Calculated properties

According to r2SCAN+rVV10//rev-vdW-DF2, the reaction Pt(MeCp)(CH3)3* → Pt(CH3)3* + (MeCp)* on Pt(111) (remark: this method puts whole depositions too far uphill) has a surface reaction energy ΔE, each adsorbate in its own cell of -2.55 eV. At the optB88-vdW//r2SCAN+rVV10 level, the reaction N-H* + Hf(NMe2)4 → N-Hf(NMe2)3* + HNMe2 (Hf(NMe2)4 = tetrakis(dimethylamido)hafnium) at a full inhibitor layer of (dimethylamino)trimethylsilane (bound by SiMe3(NMe2) + H* → SiC3H9* + C2H7N; 2.0 per nm²), less one molecule per cell, on OH/NH-covered β-Si3N4(0001), with 6.0 OH nm⁻² and 6.0 NH nm⁻² (simulation cell cross-section 1.50 nm²) (remark: not checked against measurements; other bonds change too; the slab has a lower form) shows an energy of the separated products relative to the separated reactants of -0.60 eV. According to rev-vdW-DF2, the reaction C2H5* + O* → C2H4* + OH* on W(110) (remark: not checked against measurements) has a surface reaction energy ΔE, each adsorbate in its own cell of 0.64 eV. According to RPBE//r2SCAN+rVV10, the reaction triazole → C2H2N3* + H* (by C-H scission; triazole = 1,2,4-triazole) on bare Cu(111) (0.88 nm² cell) (remark: not checked against measurements) has an energy of the adsorbed products relative to the separated reactants of 0.54 eV.